First-principles data

At the PBEsol+DMFT level, Ni3Pd2GeSi3 (#38) shows a maximum dynamically screened moment of a d shell in the paramagnetic state of 0.043 μ_B, a largest equal-time local magnetic moment of any d shell of 0.965 μ_B and a quasi-particle mass in units of the bare band mass of 1.113.
At the revTPSS level, an antimony-on-titanium substitution in L12 Pd3Ti (substitution level 1/8) (remark: doubtful: the average over energy may be far from the value at the Fermi level itself, and can even change the other way) shows an average DOS within approximately ±0.4 eV of the Fermi level of 0.523 states/eV per atom.
At the hybrid DFT (HSE06) level, MoHfGe(001) surface (#62) (thickness t = 4.1 Å) (remark: doubtful: it includes the strain energy of another functional's geometry) shows an E_surf of 2.48 J m⁻².
At the DFT (PBEsol) level, Sc4Hf3Zr3Co4 (P-1) shows a formation energy from the elements of -0.24 eV atom⁻¹.